DFT results

According to r2SCAN on HSE06 geometries, F on O's site next to F on O's site in rutile TiO2 in P42/mnm (charge 0, spin 1, about C2 symmetry, nucleus: O with 3 Ti at 1.86 to 2.03 Å, 2.03 Å from the atom with the most spin, mean of 2 alike) (remark: in a test radical the isotropic part was over 25% off the all-electron value) has a ¹⁷O Fermi contact term of 1.67 MHz and an anisotropic ¹⁷O hyperfine coupling constant b (A∥ = a + 2b) of -0.90 MHz.
At the DD-PBE0 on HSE06 geometries level, a pair made of a F interstitial defect and Cl at the O position in monoclinic zirconium(IV) oxide (charge -1, spin 1/2, on the O site with 3 Zr at a mean 2.09 Å, about C1 symmetry, nucleus: O with 4 Zr at 2.12 to 2.27 Å, 2.12 Å from the atom with the most spin) shows a ¹⁷O Fermi contact term of 1.26 MHz, an anisotropic ¹⁷O hyperfine coupling constant b (A∥ = a + 2b) of -6.24 MHz, a CQ(¹⁷O) of -0.46 MHz and a local spin population from Voronoi analysis of 0.065 electrons.
At the DD-PBE0 on HSE06 geometries level, a pair made of Mg at the Al position and C at the Al position in alpha-aluminum(III) oxide in R-3c, no. 167 (charge +3, spin 3/2, about C1 symmetry, nucleus: O with 3 Al at 1.87 to 2.01 Å, 2.75 Å from the atom with the most spin) (remark: the ground state is unsure) shows a ¹⁷O Fermi contact term of -20.6 MHz, an anisotropic ¹⁷O hyperfine coupling constant b (A∥ = a + 2b) of -39.2 MHz, a CQ(¹⁷O) of -12.0 MHz and a local spin population from Voronoi analysis of 0.761 electrons.
At the r2SCAN on HSE06 geometries level, a pair made of Sc at the Hf position and N at the O position in o-hafnium(IV) oxide in Pca21, no. 29 (charge +1, spin 1/2, on the O site with 3 Hf at a mean 2.10 Å, about C1 symmetry, nucleus: O with 4 Hf at 2.12 to 2.29 Å, 2.5 Å from the atom with the most spin) (remark: the electron may be partly the host's own; in a test radical the isotropic part was over 25% off the all-electron value) shows a ¹⁷O Fermi contact term of -7.32 MHz and an anisotropic ¹⁷O hyperfine coupling constant b (A∥ = a + 2b) of -3.34 MHz.
At the r2SCAN on HSE06 geometries level, N on O's site next to a vacancy of Mg in MgO in Fm-3m (charge +1, spin 1, about Cs symmetry, nucleus: O with 6 Mg at 2.07 to 2.15 Å, 3.95 Å from the atom with the most spin, mean of 2 alike) (remark: in a test radical the isotropic part was over 25% off the all-electron value) shows a ¹⁷O Fermi contact term of -0.75 MHz and an anisotropic ¹⁷O hyperfine coupling constant b (A∥ = a + 2b) of -0.46 MHz.
At the DD-PBE0 on HSE06 geometries level, Pd at the Ti position in tetragonal strontium titanium trioxide in I4/mcm, no. 140 (charge -1, spin 1/2, about C1 symmetry, nucleus: O with 1 Ti at 1.82 Å, 1 Pd at 2.13 Å and 3 Sr at 2.56 to 2.76 Å, 2.13 Å from the atom with the most spin, mean of 2 alike) (remark: some of the distortion may be the host's own) shows a ¹⁷O Fermi contact term of -101 MHz, an anisotropic ¹⁷O hyperfine coupling constant b (A∥ = a + 2b) of -18.1 MHz, a CQ(¹⁷O) of -2.42 MHz and a local spin population from Voronoi analysis of 0.113 electrons.
According to DD-PBE0 on HSE06 geometries, P on Si's site next to P on Si's site in Si2N2O in Cmc21 (charge -1, spin 1/2, about C1 symmetry, nucleus: O with 2 Si at 1.62 Å, 3.16 Å from the atom with the most spin) (remark: this charge is never the stable one) has a ¹⁷O Fermi contact term of -15.3 MHz, an anisotropic ¹⁷O hyperfine coupling constant b (A∥ = a + 2b) of -3.46 MHz, a CQ(¹⁷O) of -5.58 MHz and a local spin population from Voronoi analysis of 0.038 electrons.
According to DD-PBE0 on HSE06 geometries, Sr at the Hf position in ordered Hf0.5Zr0.5O2 in Pc, no. 7 (polar orthorhombic phase, Hf and Zr in alternate (001) planes, charge -1, spin 1/2, about C1 symmetry, nucleus: O with 1 O at 2.08 Å, 2 Zr at 2.19 to 2.35 Å and 2 Hf at 2.20 to 2.25 Å, 2.08 Å from the atom with the most spin) (remark: this charge is never the stable one) has a ¹⁷O Fermi contact term of -70.8 MHz, an anisotropic ¹⁷O hyperfine coupling constant b (A∥ = a + 2b) of -59.0 MHz, a CQ(¹⁷O) of -5.49 MHz and a local spin population from Voronoi analysis of 0.358 electrons.
At the PBEsol on HSE06 geometries level, La on Hf's site next to P on Si's site in HfSiO4 in I41/amd (charge -1, spin 1/2, about C1 symmetry, nucleus: O with 1 Si at 1.63 Å and 2 Hf at 2.11 to 2.26 Å, 3.21 Å from the atom with the most spin) (remark: this charge is never the stable one) shows a ¹⁷O Fermi contact term of -14.0 MHz, an anisotropic ¹⁷O hyperfine coupling constant b (A∥ = a + 2b) of -1.92 MHz, a CQ(¹⁷O) of -2.49 MHz and a local spin population from Voronoi analysis of 0.025 electrons.
According to DD-PBE0 on HSE06 geometries, a pair made of Zr at the Ga position and Fe at the Ga position in β-gallium sesquioxide (charge +1, spin 5/2, on the Ga site with 6 O at a mean 2.00 Å and the Ga site with 6 O at a mean 2.00 Å, about C1 symmetry, nucleus: O with 2 Ga at 1.84 Å and 1 Fe at 1.96 Å, 1.96 Å from the atom with the most spin) has a ¹⁷O Fermi contact term of -15.6 MHz, an anisotropic ¹⁷O hyperfine coupling constant b (A∥ = a + 2b) of -1.85 MHz, a CQ(¹⁷O) of 6.00 MHz and a local spin population from Voronoi analysis of 0.110 electrons.
According to r2SCAN on HSE06 geometries, a pair made of a K interstitial defect and Ge at the Si position in alpha-quartz silicon(IV) oxide in P3221, no. 154 (charge 0, spin 1/2, about C1 symmetry, nucleus: O with 1 Si at 1.60 Å, 1 Ge at 1.83 Å and 1 K at 2.88 Å, 1.83 Å from the atom with the most spin) (remark: this charge is never the stable one; in a test radical the isotropic part was over 25% off the all-electron value) has a ¹⁷O Fermi contact term of -19.4 MHz and an anisotropic ¹⁷O hyperfine coupling constant b (A∥ = a + 2b) of -3.98 MHz.
According to r2SCAN on HSE06 geometries, Cr at the Ge position in rutile germanium(IV) oxide (charge +1, spin 1/2, about D2h symmetry, nucleus: O with 3 Ge at 1.88 to 1.90 Å, 3.44 Å from the atom with the most spin, mean of 4 alike) (remark: in a test radical the isotropic part was over 25% off the all-electron value) has a ¹⁷O Fermi contact term of -3.14 MHz and an anisotropic ¹⁷O hyperfine coupling constant b (A∥ = a + 2b) of -0.86 MHz.
At the DFT-HSE06 level, a pair made of a H interstitial defect and Ag at the Zn position in wurtzite zinc monoxide (charge +1, spin 1/2, about Cs symmetry, nucleus: O with 3 Zn at 1.94 to 2.01 Å and 1 Ag at 2.02 Å, 2.02 Å from the atom with the most spin, mean of 2 alike) (remark: sensitive to the k-mesh) shows a ¹⁷O Fermi contact term of -18.0 MHz, an anisotropic ¹⁷O hyperfine coupling constant b (A∥ = a + 2b) of -24.7 MHz, a CQ(¹⁷O) of -2.69 MHz, a quadrupolar asymmetry parameter ηQ of 0.39, a local spin population from Voronoi analysis of 0.146 electrons and a PAW-sphere s spin population of the atom of 0.003 electrons.